Computed values

PbIn<sub>4</sub>Ge<sub>3</sub>Te<sub>4</sub> in Pm, monoclinic, (001)-plane biaxial strain: +1.5%
functional: LDA
calculated energy band gap: 0.0 eV

Al<sub>3</sub>AuIn<sub>3</sub>Ge<sub>2</sub> in P-62m, hexagonal
functional: r2SCAN
density ρ: 7.088 g/cc
⟨d<sub>NN</sub>⟩: 2.741 Å
a: 6.982 Å
lattice parameter c: 4.260 Å
mean distance d<sub>avg</sub> of the 9 nearest atoms from the Au site: 2.774 Å

silver bifluoride in P6<sub>3</sub>/mmc, hexagonal
functional: PBEsol
ε<sub>s</sub>: 8

Ga<sub>2</sub>Ni<sub>2</sub>ScSr in P-3m1, trigonal, cell parameters taken from SrScPt<sub>2</sub>Ga<sub>2</sub>
functional: optB88-vdW
calculated energy band gap: 0.0 eV